Simulation summary

According to anisotropic Eliashberg theory in r2SCAN, Ti5N4H in R-3m, no. 166 has a Tc (anisotropic Eliashberg, r2SCAN) of 19.6 K.

At the r²SCAN level, sodium orthoniobate (Na3NbO4) in Pmn2_1, no. 31 shows a high-frequency relative permittivity of 2.56, a lowest optical phonon frequency at Γ of 83 cm-1, a maximum phonon frequency ω_max at Γ (with NAC) of 824 cm-1 and a mean polar phonon frequency of 278 cm-1.

According to r²SCAN, BaH2TeO2F4 in Pmn21 has a static dielectric constant κ of 10.4.

At the r²SCAN level, Sc3ErO6 in Pc, no. 7 (no spin) shows a volume of 12.2 Å3/atom.

At the r2SCAN+rVV10 level, Cs2SiH2Cl4 in I4/mmm shows a theoretical bandgap of 4.71 eV.

At the HSE06 level, AlCsSe2 in C2/c, no. 15 shows a theoretical bandgap of 3.77 eV.

According to r2SCAN+rVV10, BiSrLi in Pnma, no. 62 has a mass per unit volume of 5.88 g/cm3, an energy relative to competing phases of -91 meV/atom and a cohesive energy (E_coh) of 3.05 eV per atom.

According to r²SCAN, silver antimony sulfide (AgSbS2) in C2, no. 5 has a smallest principal effective mass of holes of 0.48 m_e, a hole effective mass in the heaviest direction of 0.89 m_e, a valence-band DOS effective mass of 1.36 m_e, a splitting between the top two valence bands at the VBM of 0.18 eV, a minimum energy spacing between the highest and second-highest valence bands near the band edge of 0.08 eV and an abs(Ev↑ − Ev↓) of 0.00 eV.

At the r²SCAN level, CdLiRbO2 in C2/m, no. 12 shows an electron DOS mass of 0.38 m_e, a smallest principal value of the conduction-band effective mass tensor of 0.32 m_e, an effective electron mass mn* in the direction of largest mass of 0.52 m_e, an energy separation to the next conduction band at the CBM of 2.20 eV, a valence-band DOS effective mass of 3.51 m_e and a smallest principal effective mass of holes of 1.11 m_e.

At the r²SCAN level, Ga2SrAsH2 in Cm, no. 8 shows a magnetization M of 0.00 μB/atom.

According to HSE06, Sb2O2BrCl in Pm, no. 6 has a theoretical bandgap of 2.98 eV.

According to r2SCAN+rVV10, Bi2ZrO4Cl2 in P4/mmm has a theoretical bandgap of 2.70 eV.

At the PBEsol level, SnNi2Sc2 in P4/mbm, no. 127 shows a full-QHA αV/3 at room temperature (PBEsol) of 13.8 ppm/K and a PBEsol percentage of the other modes' thermal expansion cancelled at room temperature by phonons that stiffen on expansion of 0.0 %.

At the the Bethe-Salpeter equation (on r2SCAN's bands) level, NbTaNa2O6 in R-3, no. 148 (gap: G0W0) shows an Eb^BSE (lowest singlet exciton) of 1.459 eV, an energy of the first bright exciton relative to the lowest singlet exciton of 141 meV, an offset above S1 of the lowest singlet exciton that is not optically dark of 38 meV, a total oscillator strength of the first bright excitonic transition of 0.27 per nm³, a first bright exciton's oscillator strength in its most strongly absorbed polarisation of 0.4 per nm³ and an E(S1) − E(T1) of 247.8 meV.

According to r2SCAN+D4, xenotime-type scandium phosphate has a magnetization M of 0.00 μB/atom.

At the r2SCAN+rVV10 level, K3BP2 in C2/c, no. 15 shows a formation energy of -0.48 eV per atom.